rev-vdW-DF2//r²SCAN+rVV10 run on β-Si3N4(0001) surface with 6.0 NH2/nm² and 6.0 NH/nm², reaction Hf-N-H* + TaCl5 → Hf-N-TaCl4* + HCl (next cycle's ligand exchange; following N-H* + HfCl4 → N-HfCl3* + HCl and then N-HfCl3* + NH3 → N-HfCl2(NH2)* + HCl and then N-HfCl2(NH2)* + NH3 → N-HfCl(NH2)2* + HCl and then N-HfCl(NH2)2* + NH3 → N-Hf(NH2)3* + HCl; the grafted Hf is bonded to one N and two NH2 of the surface), slab model with a 1.50 nm² lateral cell (remark: r2SCAN+rVV10 missed its lab check on barriers; a higher saddle may lie on the way) finished: transition-state energy relative to the separated reactants = -1.76 eV, reverse barrier height with respect to the products in their adsorbed state = 0.61 eV
rev-vdW-DF2 on r²SCAN+rVV10 geometries run on porous OSG (SiCOH) network of composition Si27C18O45H54 with three Si atoms for every two methyl groups, reaction Si-CH3 + HF → Si-F + CH4 of one molecule with one Si-CH3 bond, attack at the Si of one SiO3C1 unit, 1.84 Å bond picked for low final-state energy, leaving C attached to 3 H and 1 Si at 109°, 111° and 113° to this bond (remark: barely checked against measurements; the glass is a bond-switching model; probably about 0.2 eV too low, to judge by coupled cluster on molecules) finished: E(TS) − E(free molecule) − E(empty glass) = 1.52 eV, barrier height from the molecule's lowest-energy configuration adjacent to the bond = 1.65 eV
rev-vdW-DF2//r²SCAN+rVV10 run on α-Al2O3(0001), hydroxylated, 15.3 bridging OH groups/nm², reaction O-AlMe2* + O3 → O-AlMe(CH2-OOOH)* (oxidant's insertion; following O-H* + AlMe3 → O-AlMe2* + CH4; the grafted Al is bonded to one O and one OH of the surface), slab model with a 1.37 nm² lateral cell (remark: not checked against measurements; a higher saddle may lie on the way; one determinant describes ozone poorly) finished: transition-state energy relative to the separated reactants = 0.15 eV
rev-vdW-DF2//r²SCAN+rVV10 run on wurtzite CoO(0001) with 5.7 bridging OH per nm² (a model of native cobalt oxide), reaction HfCl4 → HfCl3* + Cl* at a full inhibitor layer of butanethiol (bound by BuSH + OH* → C4H9S* + H2O; 5.7 per nm²), less one molecule per cell,, 1.40 nm² of surface per supercell (remark: not checked against measurements; from a constrained structure, not a true saddle; the top may be a constrained point on the way into the layer; this method nearly closes the oxide's gap) finished: transition-state energy relative to the separated reactants = 0.64 eV, ΔETS, inhibited minus uninhibited surface, each at its best site = 2.98 eV
PBE0-D3(BJ) on r²SCAN+rVV10 geometries run on carbon-doped oxide (SiCOH) with one CH3 per Si (amorphous Si22C22O33H66 model), reaction Si-O + HCl → Si-Cl + H-O of one molecule with one Si-O bond, at a typical Si–O–Si linkage of 133°, breaking bond 1.63 Å, target Si bonded to 3 O and 1 C, leaving O to 2 Si (remark: barely checked against measurements; the glass is a bond-switching model; probably about 0.2 eV too low, to judge by coupled cluster on molecules) finished: E(TS) − E(free molecule) − E(empty glass) = 1.25 eV, barrier height from the molecule's lowest-energy configuration adjacent to the bond = 1.26 eV
optB88-vdW//r²SCAN+rVV10 run on a-SiO2 (4.1 OH/nm²), reaction OH* + phenol → OPh* + H2O, 1.45 nm² of surface per supercell (remark: r2SCAN+rVV10 missed its lab check on barriers; one patch of a glass that a learned potential made; the slab has a lower form) finished: transition-state energy relative to the separated reactants = 0.20 eV
r²SCAN+rVV10 run on clean copper (111) surface, reaction [C4H9S]* + Hf(MeCp)2Me(OMe) → Me* + [C4H9S]Hf(MeCp)2(OMe) (Hf(MeCp)2Me(OMe) = methoxo(methyl)bis(methylcyclopentadienyl)hafnium) at a full inhibitor layer of butanethiol (bound by BuSH → C4H9S* + ½ H2; 6.1 per nm²), less one molecule per cell,, 1.48 nm² of surface per supercell (remark: not checked against measurements; from a constrained structure, not a true saddle) finished: transition-state energy relative to the separated reactants = 3.45 eV, reaction barrier from the adsorbed state = 4.12 eV
rev-vdW-DF2//r²SCAN+rVV10 run on hydroxylated m-ZrO2(-111) slab carrying 4.5 bridging OH per nm², reaction MoCl5 → MoCl4* + Cl* at a full inhibitor layer of (dimethylamino)trimethylsilane (bound by SiMe3(NMe2) + H* → SiC3H9* + C2H7N; 3.0 per nm²), 1.33 nm² of surface per supercell (remark: not checked against measurements; from a constrained structure, not a true saddle; the top may be a constrained point on the way into the layer) finished: transition-state energy relative to the separated reactants = 0.93 eV, ΔETS, inhibited minus uninhibited surface, each at its best site = 3.41 eV
RPBE//r²SCAN+rVV10 run on bare C54-TiSi2(001), reaction Si(nPr)(OMe)3 → C6H15O3Si* + H* (by C-H scission; Si(nPr)(OMe)3 = trimethoxy(propyl)silane), 1.57 nm² cell (remark: r2SCAN+rVV10 missed its lab check on barriers; the slab has a lower form) finished: transition-state energy relative to the separated reactants = 1.20 eV
r²SCAN+rVV10 run on clean TiN(100) surface, reaction Ru(EtCp)2 → C14H17Ru* + H* (by C-H scission, on the surface's metal atoms; Ru(EtCp)2 = bis(ethylcyclopentadienyl)ruthenium) at a full inhibitor layer of hexanethiol (bound by HexSH → C6H13S* + ½ H2; 5.6 per nm²), less one molecule per cell,, 1.78 nm² of surface per supercell (remark: not checked against measurements; from a constrained structure, not a true saddle) finished: transition-state energy relative to the separated reactants = 2.66 eV, reaction barrier from the adsorbed state = 3.37 eV, ΔETS, inhibited minus uninhibited surface, each at its best site = 2.33 eV
PBE0-D3(BJ) on r²SCAN+rVV10 geometries run on hydrogenated amorphous silicon nitride (SiN:H) with 20% H (modelled as Si44N62H26), reaction Si-N + HF → Si-F + H-N of one molecule with one Si-N bond, at one 1.8 Å bond picked as typical, with the attacked Si bonded to 4 N, and the leaving N to 3 Si at angles of 113° and 140° to the bond (remark: barely checked against measurements; the glass is a bond-switching model; probably about 0.2 eV too low, to judge by coupled cluster on molecules; the attacked bond doesn't fully break; a higher saddle may lie on the way) finished: E(TS) − E(free molecule) − E(empty glass) = 1.10 eV, barrier height from the molecule's lowest-energy configuration adjacent to the bond = 1.29 eV
rev-vdW-DF2 on r²SCAN+rVV10 geometries run on hydrogenated amorphous silicon carbonitride (SiCN:H) with 39% H (modelled as Si36N22C28H54), reaction Si-H + H2 → Si-H + H2 of one molecule with one Si-H bond, at one 1.49 Å bond picked for a low transition state, with the attacked Si bonded to 1 H, 2 N and 1 C, and the leaving H to 1 Si (remark: barely checked against measurements; the glass is a bond-switching model; other bonds change too; probably about 0.2 eV too low, to judge by coupled cluster on molecules) finished: E(TS) − E(free molecule) − E(empty glass) = 2.23 eV, barrier height from the molecule's lowest-energy configuration adjacent to the bond = 2.37 eV
optB88-vdW//r²SCAN+rVV10 run on bare Ru(0001), reaction Hf(NMe2)4 → C8H23HfN4* + H* (by C-H scission; Hf(NMe2)4 = tetrakis(dimethylamido)hafnium) at a full inhibitor layer of 2,2,6,6-tetramethyl-3,5-heptanedione (enol) (bound by Hthd → C11H19O2* + ½ H2; 1.9 per nm²), 1.57 nm² cell (remark: not checked against measurements) finished: transition-state energy relative to the separated reactants = 0.76 eV, reaction barrier from the adsorbed state = 1.63 eV, ΔETS, inhibited minus uninhibited surface, each at its best site = 3.49 eV
rev-vdW-DF2//r²SCAN+rVV10 run on bare Pt(111), reaction Hf(NMe2)4 → C8H23HfN4* + H* (by C-H scission; Hf(NMe2)4 = tetrakis(dimethylamido)hafnium) at a full inhibitor layer of trimethoxy(propyl)silane (bound by Si(nPr)(OMe)3 → SiC6H15O3* + ½ H2; 1.8 per nm²), 1.67 nm² cell (remark: not checked against measurements) finished: transition-state energy relative to the separated reactants = 0.02 eV, reaction barrier from the adsorbed state = 0.62 eV, ΔETS, inhibited minus uninhibited surface, each at its best site = 2.78 eV, ΔEr for forming the adsorbed products from the non-interacting reactants = -0.99 eV
PBE0-D3(BJ) on r²SCAN+rVV10 geometries run on a-SiOCN containing 11 at.% H (Si40O40N18C10H14 cell), reaction Si-O + HF → Si-F + H-O of one molecule with one Si-O bond, one scissile bond of 1.63 Å selected for a low-lying transition state, with 4 O around the target Si and 2 Si around the leaving O, whose other bond is at 144° to it (remark: barely checked against measurements; the glass is a bond-switching model; probably about 0.2 eV too low, to judge by coupled cluster on molecules) finished: E(TS) − E(free molecule) − E(empty glass) = 0.37 eV, barrier height from the molecule's lowest-energy configuration adjacent to the bond = 0.87 eV
rev-vdW-DF2//r²SCAN+rVV10 run on Cu2O(100) with 5.6 bridging OH per nm² (a model of copper's native oxide), reaction O-H* + MoCl5 → O-MoCl4* + HCl at a full inhibitor layer of (dimethylamino)trimethylsilane (bound by SiMe3(NMe2) + H* → SiC3H9* + C2H7N; 2.8 per nm²), less one molecule per cell,, 1.43 nm² cell (remark: not checked against measurements) finished: transition-state energy relative to the separated reactants = -0.72 eV, reaction barrier from the adsorbed state = 0.80 eV, ΔETS, inhibited minus uninhibited surface, each at its best site = 0.77 eV, ΔEr for forming the adsorbed products from the non-interacting reactants = -1.29 eV, reaction energy from the separated reactants to the separated products = -0.97 eV
rev-vdW-DF2//r²SCAN+rVV10 run on clean molybdenum (110) surface, reaction MoOCl4 → MoOCl3* + Cl* at a full inhibitor layer of butylphosphonic acid (bound by BuPO3H2 → PC4H10O3* + ½ H2; 5.9 per nm²), 1.54 nm² of surface per supercell (remark: not checked against measurements; from a constrained structure, not a true saddle) finished: transition-state energy relative to the separated reactants = 5.67 eV
r²SCAN+rVV10 run on amorphous Si2N2O, reaction Si-N + H2 → Si-H + H-N of one molecule with one Si-N bond, at one 1.75 Å bond picked as typical, with the attacked Si bonded to 1 O and 3 N, and the leaving N to 3 Si at angles of 119° and 132° to the bond (remark: barely checked against measurements; a learned potential made the glass; other bonds change too; probably about 0.2 eV too low, to judge by coupled cluster on molecules; the highest of 2 saddles) finished: E(TS) − E(free molecule) − E(empty glass) = 2.89 eV, barrier height from the molecule's lowest-energy configuration adjacent to the bond = 2.45 eV
optB88-vdW//r²SCAN+rVV10 run on clean tungsten (110) surface, reaction MoCl5 → MoCl5* (between the inhibitors) at a full inhibitor layer of C6H6 (bound by C6H6 → C6H5* + ½ H2; 2.7 per nm²), 1.48 nm² of surface per supercell (remark: not checked against measurements; the inhibitors move aside, over an unknown barrier; the top may be a constrained point on the way into the layer) finished: transition-state energy relative to the separated reactants = 0.05 eV
rev-vdW-DF2//r²SCAN+rVV10 run on a-HfO2 (6.7 OH/nm²), reaction O-H* + Hf(MeCp)2Me(OMe) → O-Hf(MeCp)2(OMe)* + CH4 (Hf(MeCp)2Me(OMe) = methoxo(methyl)bis(methylcyclopentadienyl)hafnium) at a full inhibitor layer of aniline (bound by aniline + OH* → C6H6N* + H2O; 4.2 per nm²), 1.19 nm² of surface per supercell (remark: not checked against measurements; a surface atom is drawn up, over an unknown barrier; from a constrained structure, not a true saddle; one patch of a glass that a learned potential made) finished: transition-state energy relative to the separated reactants = 2.88 eV, reaction barrier from the adsorbed state = 3.57 eV, ΔETS, inhibited minus uninhibited surface, each at its best site = 3.28 eV
PBE0-D3(BJ) on r²SCAN+rVV10 geometries run on a-SiOₓ (x = 1.75, Si40O70 model), reaction Si-O + HF → Si-F + H-O of one molecule with one Si-O bond, for a representative 1.63 Å Si–O bond, attacked Si coordinated by 3 O and 1 Si, leaving O by 2 Si, Si–O–Si angle 147° (remark: barely checked against measurements; the glass is a bond-switching model; probably about 0.2 eV too low, to judge by coupled cluster on molecules; the attacked bond doesn't fully break) finished: E(TS) − E(free molecule) − E(empty glass) = 1.33 eV, barrier height from the molecule's lowest-energy configuration adjacent to the bond = 1.58 eV
rev-vdW-DF2//r²SCAN+rVV10 run on amorphous Ta2O5 with 4.7 OH per nm², reaction O-H* + HfCl4 → O-HfCl3* + HCl at a full inhibitor layer of butanethiol (bound by BuSH + OH* → C4H9S* + H2O; 3.1 per nm²), 1.27 nm² cell (remark: not checked against measurements; an unconfirmed saddle; one patch of a glass that a learned potential made; the slab has a lower form) finished: transition-state energy relative to the separated reactants = -0.45 eV, reaction barrier from the adsorbed state = 0.72 eV, ΔETS, inhibited minus uninhibited surface, each at its best site = 0.69 eV
r²SCAN on r²SCAN+rVV10 geometries run on amorphous SiO2 with one OH group to six Si (modelled as Si36O75H6), reaction Si-OH + HCl → Si-Cl + H2O of one molecule with one Si-OH bond, at one 1.61 Å bond picked for a low transition state, with the attacked Si bonded to 4 O, and the leaving O to 1 H and 1 Si at an angle of 125° to the bond (remark: barely checked against measurements; the glass is a bond-switching model; probably about 0.2 eV too low, to judge by coupled cluster on molecules; the highest of 2 saddles) finished: E(TS) − E(free molecule) − E(empty glass) = 0.88 eV, barrier height from the molecule's lowest-energy configuration adjacent to the bond = 0.92 eV
rev-vdW-DF2 on r²SCAN+rVV10 geometries run on fluorine-doped silicate glass (SiOF) with 7 at% F (Si36F8O68 supercell), reaction Si-F + H2 → Si-H + HF of one molecule with one Si-F bond, cleavage of one 1.59 Å bond chosen for a low-lying transition state, the Si under attack having one F neighbor at 1.59 Å and three O at 1.61, 1.61 and 1.61 Å, the leaving F bonded to 1 Si (remark: barely checked against measurements; the glass is a bond-switching model; probably about 0.2 eV too low, to judge by coupled cluster on molecules) finished: E(TS) − E(free molecule) − E(empty glass) = 2.41 eV, barrier height from the molecule's lowest-energy configuration adjacent to the bond = 2.52 eV